interstitial La in a-SiCN:H with 21 at.% H, Fermi level in the centre of the gap
functional: HSE06 on r2SCAN geometries
remark: not checked against measurements; the glass is a bond-switching model; the guest binds to a flaw of the glass in some cells
most stable charge state: 1 e

gaseous SeH(hmds), name: (bis(trimethylsilyl)amido)hydridoselenium
functional: G0W0@ωB97X-D3(BJ)//ωB97X-D3(BJ)
vertical ionization energy from occupied level 7 (counted from the HOMO, degenerate levels as one): 13.4 eV
vertical ionization energy from occupied level 8 (counted from the HOMO, degenerate levels as one): 13.8 eV
vertical ionization energy from occupied level 9 (counted from the HOMO, degenerate levels as one): 14.2 eV
vertical ionization energy from occupied level 10 (counted from the HOMO, degenerate levels as one): 14.6 eV
vertical ionization energy from occupied level 11 (counted from the HOMO, degenerate levels as one): 15.2 eV
vertical ionization energy from occupied level 12 (counted from the HOMO, degenerate levels as one): 16.7 eV